When Na2TmSbSe4 in #10 is calculated with r2SCAN+rVV10, the formation energy is -1.36 eV per atom. When Mg6AgGa in #139 is calculated with r2SCAN, the formation energy is -0.07 eV per atom. We ran r2SCAN on ZrPtZn2 in #63 and found that its formation energy is -0.64 eV per atom. When Tl2PbPo2 in #166 is calculated with r2SCAN+rVV10, the formation energy is -0.27 eV per atom. When InGaSe3 in #12 is calculated with r2SCAN+rVV10, the formation energy is -0.61 eV per atom. We ran r2SCAN on Y2ZrRh3 in #164 and found that its formation energy is -0.84 eV per atom. When EuLu2Se4 in #62 is calculated with r2SCAN+rVV10, the formation energy is -2.20 eV per atom. We ran r2SCAN on Zr5Ga2Bi2 in #64 and found that its formation energy is -0.61 eV per atom.